Calculated properties

[TASK on r²SCAN geometries] cubic SrTiO3 (Pm-3m) with a 6.25% Nb fraction on the Ti sublattice (1.0×10²¹ cm⁻³), non-SOC calculation, ordered array of neutral impurities, host at its undoped r2SCAN lattice constants (remark: not checked against measurements; forms that distort the whole host were lower): shift of the lowest VBM sublevel (doped − undoped) = -0.174 eV, spectral weight (SW) of the lowest of the levels split from the top of the valence band = 13 %, change in energy with doping of the next-to-lowest level arising from valence band edge splitting = -0.062 eV, spectral weight in the next-to-lowest level arising from valence band edge splitting = 87 %
[r²SCAN+rVV10] amorphous Zn2SiO4 network, reaction Zn-O + NH3 → Zn-NH2 + H-O of one molecule with one Zn-O bond, at one 3.35 Å bond picked for a low transition state, with the attacked Zn bonded to 3 O, and the leaving O to 1 Si and 2 Zn at angles of 65°, 113° and 139° to the bond, in the product (remark: a learned potential made the glass; other bonds change too; the attacked bond doesn't fully break): internuclear distance r between the attacked zinc and the leaving oxygen = 3.05 Å, Zn···N separation of the attacked centre and the guest molecule's N = 1.96 Å, d(N_molecule–H_transferred) = 2.64 Å, internuclear distance r from the migrating H to the leaving-group O = 1.03 Å
[HSE06 ΔSCF on r²SCAN+rVV10 geometries] hydroxylated monoclinic HfO2(-111), with 2.3 terminal OH and 2.3 bridging OH per nm², Si atom (in SiH3; bonded to 3 H, and to 2 O of the surface) of the adsorbed product of the step O-H* + SiH3(NSi2H6) → O-SiH3* + disilazane, coverage 0.76 per nm² (remark: not checked against measurements; the product may have lower forms): Si 2p3/2 XPS chemical shift vs. the Si atom bonded to 3 H and N in the free SiH3(NSi2H6) molecule = -0.84 eV
[DFT (r2SCAN)] added silver atom in amorphous SiO2 of normal density made by bond switching, +1 charge state, Fermi level at the middle of the gap, averaged over supercells using the most stable site in each (remark: not checked against measurements; the glass is a bond-switching model): incorporation energy with respect to bulk Ag = 1.67 eV, solution energy relative to a free Ag atom = -1.21 eV
[PBEsol on r²SCAN geometries] added Rh atom in borophosphosilicate glass, 3 B + 2 P per 14 Si, +1 charge state, Fermi level at the middle of the gap, averaged over supercells using the most stable site in each (remark: not checked against measurements; the glass is a bond-switching model): incorporation energy with respect to bulk Rh = 4.17 eV, solution energy relative to a free Rh atom = -2.51 eV
[DD-PBE0 on HSE06 geometries] disilicon dinitride oxide (Si2N2O) (Cmc21, #36), complex formed by B substituting for Si and C substituting for N (B_{Si}–C_{N}), charge -1, spin 1/2, about C1 symmetry, nucleus: Si with 1 O at 1.63 Å, 2 N at 1.72 to 1.75 Å and 1 C at 1.81 Å, 1.81 Å from the atom with the most spin: integrated spin magnetization in the atom's Voronoi volume = 0.025 electrons
[HISS] V_Ga-H complex near the interface of Al2SiO5 on GaN(0001), 3.5 Å deep in GaN, interface 1, Ga-face (0001) GaN/Al2SiO5 (remark: one site in one model; a metastable level in HSE06; a broken-symmetry spin state; the same calculation in HSE06 missed its lab check): thermodynamic charge transition level ε(+1/0) referenced to the GaN valence band maximum = 1.24 eV
[HSE06 ΔSCF] HfO2/SiO2 on Si(001), O atom (bonded to 3 Hf at 2.03 to 2.17 Å; 5.2 Å from the defect's centre; 1.1 Å into the amorphous HfO2 from the SiO2/HfO2 interface nearest the channel's upper face) at an O vacancy (charge 0; 0.1 Å into the amorphous SiO2 from the SiO2/HfO2 interface nearest the channel's upper face) in a stack (remark: atoms' shifts narrowly missed their lab check; one small model of the interface): O 1s BE shift vs. the same atom without the defect = 0.03 eV